Crystal; Symmetry; Case; Method; Remark; Result
AgAu3Hg4S4; P-1; ε_biax = +3% in the (100) plane, all other strains zero; PBEsol; -; "strain energy per atom 9.866 meV per atom; mean in-plane stress σ_∥ (positive = tensile) 2.099 GPa"
Mo4AlGeC2; P-6m2; +2.4% (10-10) biaxial strain; PET-OMat-S (machine-learned potential); -; "strain energy per atom 13.98 meV per atom; mean in-plane stress σ_∥ (positive = tensile) 6.837 GPa"
SrSiO3; Pm-3m; ε_biax = -1.5% in the (001) plane, all other strains zero; rigid-ion Morse (force field); -; "strain energy per atom 6.957 meV per atom; mean in-plane stress σ_∥ (positive = tensile) -7.398 GPa"
Mn2Pt5Co; P3m1; +3% biaxial strain in the (0001) plane; PBEsol; doubtful; strain energy per atom 24.08 meV per atom
ZrTi2VC4; C2/m; -3.6% (001) biaxial strain; r2SCAN; -; "strain energy per atom 53.51 meV per atom; mean in-plane stress σ_∥ (positive = tensile) -23.50 GPa"
SnPb4Se5; R-3m; +2.4% [1-100] uniaxial strain, lateral dimensions fixed; PBEsol; -; "strain energy per atom 4.167 meV per atom; axial stress under uniaxial loading (tensile positive) 2.012 GPa"
L12 AlCo3; -; +3% (001) biaxial strain; EAM (force field); -; "strain energy per atom 12.63 meV per atom; mean in-plane stress σ_∥ (positive = tensile) 5.539 GPa"
HfZrV6Ge4; Amm2; -1.2% (001) biaxial strain; HSE06; -; "strain energy per atom 4.521 meV per atom; mean in-plane stress σ_∥ (positive = tensile) -4.067 GPa"